Calculations on a 3-atom Zn cluster on hydroxylated monoclinic HfO₂(-111), with 2.3 terminal OH and 2.3 bridging OH per nm² (unreacted with the surface) with DFT-PBEsol (remark: the same calculation in r2SCAN+rVV10 missed its lab check) yield an energy of the heaped or upright form relative to the flat-lying form of 0.01 eV.
With transition-state theory on PBEsol with r2SCAN+rVV10's prefactor, we obtain for a single W adatom on Cu(100) with Ni in a quarter of its top layer (remark: not checked against measurements; functionals disagree on its spin; the added element's arrangement is assumed) a site-to-site jump frequency per path along the easiest direction at 25 °C of 3.7e-12 s⁻¹, a site-to-site jump frequency per path along the easiest direction at 100 °C of 2.5e-07 s⁻¹, a site-to-site jump frequency per path along the easiest direction at 250 °C of 0.079 s⁻¹ and a site-to-site jump frequency per path along the easiest direction at 400 °C of 89 s⁻¹.
Calculations on HF-mediated In–O bond scission in [In(OH)₃–OSi(OH)₃]⁻ (In silicate cluster model) in water (3 further explicit waters, etchant at 1 mol/L, an alternative to the lowest path found, a path on which the metal first binds the new group) with PBE0-D3(BJ)/SMD//B3LYP-D4 (remark: this method missed its lab check; the metal has fewer neighbors than in many solids, so may react far more easily than its film; the metal may hold too few waters; ωB97M-V's barriers on metals are below measured ones; forms with a further bridge, which can be much lower, were left out) yield a maximum Gibbs energy rise from the reactants or any minimum to a later transition state at 25 °C of 31.2 kJ mol⁻¹.
Calculations on an O atom (bonded to 1 Ga and 2 Zn; 3.14 Å from the defect) at interstitial H (charge +1; as a hydroxyl; nearest metals Ga at 2.4 Å, Ga at 2.6 Å, Ga at 2.8 Å, In at 3.1 Å and Zn at 3.1 Å) in amorphous In-Ga-Zn oxide (In:Ga:Zn = 2:1:1) with DFT-r2SCAN (remark: not checked against measurements; a learned potential made the glass; without the cell's charged background, about 0.2 eV higher per unit of positive charge; with the core hole its sign may differ) yield a ΔE_B(O 1s, initial state) with respect to the pristine-film O average of -0.42 eV and an initial-state chemical shift of the O 1s XPS binding energy from the same atom's defect-free value of 0.11 eV.
With HSE06 ΔSCF on r2SCAN geometries, we obtain for a defect pair of substitutional F on the O site and substitutional B on the Mg site (FO–BMg) in MgO (charge 0, atom: O with 1 B at 1.46 Å and 5 Mg at 2.06 to 2.33 Å, 1.5 Å from the defect) (remark: such values missed their lab check) an O 1s binding energy shift with respect to the pristine bulk of 1.23 eV.
Calculations on In solute in VN (#187) (rich limits set by the pure elements or spontaneous vacancies, ignoring other compounds) with DFT-r2SCAN (remark: this method missed its lab check; a structure wasn't relaxed in its final electronic state; this route is in doubt) yield an activation energy for V-vacancy-mediated diffusion at equilibrium under V-rich conditions, referenced to the most stable site of 6.38 eV, an activation energy for N-vacancy-mediated diffusion at equilibrium under V-rich conditions, referenced to the most stable site of 7.85 eV, an activation energy for V-vacancy-mediated diffusion at equilibrium under N-rich conditions, referenced to the most stable site of 3.67 eV and an activation energy for N-vacancy-mediated diffusion at equilibrium under N-rich conditions, referenced to the most stable site of 15.97 eV.
With rev-vdW-DF2, we obtain for an ordered monolayer of the thiol C8H18S (R-SH → RS* + ½ H2, R = octyl) on Pd(111) (clean surface) (4.36 molecules per nm², 2 per cell) (remark: this kind of calculation missed its lab check; r2SCAN+rVV10's magnetism here may be an artefact; such tilts were far too large) an average angle between the molecular tails and the surface normal of 39 degrees.
Calculations on P on Mg's site in MgAl2O4 spinel (Fd-3m) with r2SCAN with HSE06 band edges yield a most positive stable charge of 3 e and a lowest stable net charge of -1 e.